First-principles data

| formula | space group | system | method | remark | surface energy [J/m²] |
|---|---|---|---|---|---|
| Ag9Cu | P4/m | (110) surface, 18.0 Å film | EAM (force field) | - | 1.08 |
| orthorhombic FrNa2Bi | Pmmn, no. 59 | (100) surface plane, 8.2 Å thick film | PBEsol | - | 0.33 |
| monoclinic Ti2GeO6 | C2/c, no. 15 | (001) surface plane, 10.1 Å thick film | LDA | doubtful: it includes the strain energy of another functional's geometry | 1.23 |
| rhombohedral MgCdHg2Te4 | R3m, no. 160 | (11-20) surface plane, 11.5 Å thick film | rMS-RPBEl | doubtful: it includes the strain energy of another functional's geometry | 0.13 |
| hexagonal SrCuAs | P-6m2, no. 187 | (11-20) surface plane, 6.2 Å thick film | PBEsol | - | 1.00 |
| tetragonal magnesium tin nitride | I-42d, no. 122 | (110) surface plane, 8.5 Å thick film | HSE06 | - | 1.78 |
| RaF2 | Fm-3m | (110) surface, 6.7 Å film | r2SCAN+D4+SOC | - | 0.52 |
| hexagonal BaPdAs | P-6m2, no. 187 | (11-20) surface plane, 6.5 Å thick film | HISS | doubtful: it includes the strain energy of another functional's geometry | 0.82 |
| hexagonal YZrB4 | P6/mmm, no. 191 | (11-20) surface plane, 6.4 Å thick film | PBEsol | - | 3.13 |
| cubic ReAl12 | Im-3, no. 204 | (001) surface plane, 11.2 Å thick film | HSE06 | doubtful: it includes the strain energy of another functional's geometry | 1.35 |
| tetragonal Ti2Co2Pd | P4/mbm, no. 127 | (101) surface plane, 6.6 Å thick film | HSE06 | doubtful: it includes the strain energy of another functional's geometry | 2.34 |
| GdFe2B2 | I4/mmm | (100) surface, 3.6 Å film | r2SCAN | - | 2.05 |
| Ta3W2C5 | Immm | (010) surface, 8.8 Å film | BEEF-vdW | doubtful: it includes the strain energy of another functional's geometry | 1.37 |
| TlO3Cl | R3m | (11-20) surface, 6.0 Å film | PBEsol | - | 0.11 |
| tetragonal Ba4SrZn5 | P4/mmm, no. 123 | (110) surface plane, 11.2 Å thick film | PBEsol | - | 0.51 |
| tetragonal HfZr2Cu | P4/mmm, no. 123 | (110) surface plane, 8.9 Å thick film | HSE06 | doubtful: it includes the strain energy of another functional's geometry | 1.77 |
| monoclinic sodium carbodiimide | C2/m, no. 12 | (100) surface plane, 9.5 Å thick film | SOGGA | doubtful: it includes the strain energy of another functional's geometry | 0.60 |
| hexagonal Cd3SSe2 | P63mc, no. 186 | (10-10) surface plane, 7.3 Å thick film | r2SCAN | - | 0.34 |
| monoclinic MgAg8Sn2 | C2/m, no. 12 | (110) surface plane, 3.9 Å thick film | HSE06 | doubtful: it includes the strain energy of another functional's geometry | 0.84 |
| orthorhombic TaPd2 | Immm, no. 71 | (100) surface plane, 4.3 Å thick film | HISS+SOC | doubtful: it includes the strain energy of another functional's geometry | 2.35 |
| orthorhombic Ba5SSe4 | Immm, no. 71 | (100) surface plane, 9.2 Å thick film | HSE06 | - | 0.62 |
| cubic MnRuNiAl | F-43m, no. 216 | (110) surface plane, 8.2 Å thick film | LDA | doubtful: it includes the strain energy of another functional's geometry | 2.66 |
| tetragonal V3Mo4 | I4/mmm, no. 139 | (100) surface plane, 4.6 Å thick film | r2SCAN+SOC | doubtful: it includes the strain energy of another functional's geometry | 3.38 |
| tetragonal Fe6Co2N | I4/mmm, no. 139 | (101) surface plane, 8.2 Å thick film | PBEsol | - | 2.74 |